Calculated properties

## trirutile cobalt tantalate
r2SCAN results
remark: without scattering by spins
a-axis lattice thermal conductivity at 300 K (r2SCAN, phonon BTE): 6.44 W/mK
lattice thermal conductivity along the b axis at 300 K (BTE, r2SCAN): 6.44 W/mK
c-axis lattice thermal conductivity at 300 K from the Boltzmann transport equation with r2SCAN: 5.30 W/mK
average LTC at 300 K excluding isotope scattering, from r2SCAN Boltzmann transport calculations: 6.07 W/mK
r2SCAN-BTE phonon thermal conductivity at 300 K, maximised over all directions: 6.44 W/mK

## Zn4O3S (I-42m)
PBEsol, with HSE06's band energies results
acoustic-mode share of the resistance to electron transport, to the nearest 5 percent: 10 %
electron transport relaxation time τ_e: 59 fs
μ_n from full matrix elements, maximum over axes: 490 cm²/Vs
magnitude of the Seebeck coefficient at an electron concentration of 10¹⁸ cm⁻³ in that model: 260 μV/K
electron density-of-states effective mass (HSE06): 0.22 m₀
μ_e ⊥ c (tetragonal, trigonal or hexagonal): 430 cm²/Vs

## Ca3ZnO4 (P4/mmm)
r²SCANh results
calculated smallest direct gap: 4.18 eV
mass density: 4.06 g/cm3
decomposition energy (negative if stable): 86 meV atom⁻¹

## Nb3B2 (P-3m1)
r²SCAN+rVV10 results
volume per atom: 13.8 A^3/atom

## ordered Sb2Te1.5S1.5 (Pmc21)
r²SCAN with independent particles and HSE06's gap, where absorption reaches 1 per μm results
remark: by direct transitions alone, 0.29 eV above the indirect gap
optical absorption edge taken at α = 1 μm⁻¹: 0.97 eV

## Ba4CaCu2O6(CO3) (Pmm2)
r²SCAN+U+rVV10 results
net magnetic moment μ: 0.00 μ_B/atom

## Na3BiMg2O6 (C2/m)
r²SCAN+rVV10 results
electron density-of-states effective mass: 0.48 m₀
valence-band DOS effective mass: 8.00 m₀
smallest vertical gap to the next band up among states near the conduction band edge: 4.41 eV
electron effective mass in the lightest direction: 0.45 m₀
m*_e along the heaviest axis: 0.60 m₀
energy separation between the CBM and the opposite-spin conduction band edge: 0.00 eV

## HoRu2SiC (Cmcm)
r2SCAN results
electrical resistivity of a square nanowire 8 nm wide at 300 K (r2SCAN, with any SOC correction): 43.9 μΩ·cm
Drude relaxation time at 300 K (r2SCAN, with any spin-orbit correction): 10.8 fs
Ziman resistivity ρ_e-ph at T = 77 K (r²SCAN plus SOC correction, if any): 4.94 μΩ·cm
Drude plasma frequency calculated with r2SCAN: 3.46 eV
phonon-limited TCR at 300 K (r2SCAN, including any SOC correction): 0.394 % per K
maximum-to-minimum directional resistivity ratio from r2SCAN with any spin-orbit coupling correction: 1.65

## Tb2InGe2 (P4/mbm)
r2SCAN results
formation energy: -0.83 eV atom⁻¹

## ZnBe2S3 (Fdd2)
a fit to the RPA's screening (on r²SCAN's bands) results
screening parameter: 1.31 Å⁻¹

## HfMoSb4 (Cm)
r2SCAN results
r2SCAN BTE mean free path Λ_50 at 50% thermal conductivity accumulation at 300 K: 45.0 nm
four-phonon contribution to the total scattering rate of heat-carrying phonons at 300 K (BTE, r2SCAN): 2.9 %

## Hf5GaSn3 (P63/mcm)
r2SCAN results
formation energy: -0.53 eV atom⁻¹

## BaZnBe2O4 (P-62c)
G0W0 from r²SCAN results
N_v*K* (electrons, G_0W_0): 1
G0W0 electron effective mass along the lightest direction: 0.58 m₀
maximum eigenvalue of the G0W0 electron effective mass tensor: 0.86 m₀
assured electron Fermi-surface complexity factor N_v*K* at the G₀W₀ level: 1
assured conduction-band density of states effective mass in the G0W0 approximation: 0.64 m₀

## Mg8In (C2/m), spin-orbit: if heavy
r2SCAN results
logarithmic average phonon frequency ω_log in r2SCAN, including any spin-orbit correction: 16.1 meV
λ_ep⟨(ħω)²⟩ in r²SCAN, including any correction for spin–orbit coupling: 129 meV²

## double perovskite calcium magnesium tungstate
r2SCAN results
formation energy: -3.01 eV atom⁻¹

## Ba2AgScO4 (P4/mmm)
r2SCAN results
net magnetic moment μ: 0.00 μ_B/atom

## NdOSe (Cmce)
HSE06 results
remark: 4f levels left out
calculated smallest direct gap: 2.23 eV
calculated band gap in the presence of spin-orbit coupling: 1.20 eV

## CrSiSe3 (R-3)
r²SCAN+rVV10 results
formation energy: -0.67 eV atom⁻¹

## Na2ZrS3 (C2/m)
HSE06, on the structure from r²SCAN, of the electrons alone, at long wavelengths results
HSE06 birefringence: 0.324
HSE06 refractive index: 2.293

## CuHg2GaS4 (I-42m)
HSE06 results
calculated smallest direct gap: 1.11 eV
mass density: 6.18 g/cm3
decomposition energy (negative if stable): 19 meV atom⁻¹

## orthorhombic molybdenum hexafluoride, (211) slab
r²SCAN+rVV10 results
specific surface energy: 0.14 J m⁻²

## cubic boron arsenide
HSEsol results
calculated smallest direct gap: 4.11 eV
mass density: 5.32 g/cm3
decomposition energy (negative if stable): -9 meV atom⁻¹
experiment: smallest direct gap 4.12 eV (298 K, ellipsometry), density 5.22 g/cm³ (zincblende, 300 K)

## Y3Pd2 (R-3)
r2SCAN results
mass density: 6.49 g/cm3
decomposition energy (negative if stable): 12 meV atom⁻¹
cohesion energy: 4.85 eV atom⁻¹
total density of states (TDOS) at E_F: 1.04 per eV per atom

## CsBeF3 (Pnma)
the Bethe-Salpeter equation (on r²SCAN's bands) results
S_1 exciton binding energy (BSE): 1.631 eV
singlet–triplet energy gap ΔE_ST: 161.5 meV
f_osc (first bright exciton, optimal polarization): 1.8 per nm³
total oscillator strength f_tot of the first bright exciton: 0.61 per nm³
energy of the first non-dark singlet exciton relative to the lowest singlet: 0.000 meV
energy offset ΔE of the lowest optically bright exciton from the lowest singlet state: 0.000 meV